Simulation summary

| compound | space group | case | functional | remark | result |
|---|---|---|---|---|---|
| Hf₈C₅ | R3̄m | - | DFT-r2SCAN | - | calculated band gap E_g 0.00 eV |
| Ge2Sb2Te5 | Cm | +2% uniaxial strain along [001] | DFT-PBE | - | cell volume per atom 32.6 Å³/atom |
| HfRu₅N₆ | P6̄m2 | - | MACE-MPA-0 (machine-learned potential) | doubtful: it relaxed to a cell whose proportions differ from the given one's by over 8% | lowest q = 0 optical phonon frequency ν_opt (minus sign if imaginary) -55.80 cm-1 |
| ordered GaTe₀.₂₅Se₀.₇₅ | P2/m | - | r2SCAN+D3(BJ) | - | calculated direct band gap 1.079 eV |